Computed values

La2Pd6Zn (P-3m1) by r2SCAN -> electron–phonon mass-enhancement parameter λ 0.16, percentage of the electron-phonon coupling constant λ from the three lowest branches 20 %, superconducting transition temperature 0.00 K, T$_c$^aniso 0.00 K, Sommerfeld constant γ including the electron-phonon factor (1 + λ) 6.4 mJ/(K² mol of formula units), N(E$_F$) for both spins 0.26 per eV per atom
shandite-type Rh$_3$Pb$_2$Se$_2$ by PBEsol + SOC -> electron–phonon mass-enhancement parameter λ 0.52, percentage of the electron-phonon coupling constant λ from the three lowest branches 30 %, superconducting transition temperature 0.89 K, T$_c$^aniso 0.99 K, critical temperature T$_c$ estimated with McMillan's equation 1.0 K, superconducting transition temperature from the Allen–Dynes formula 1.1 K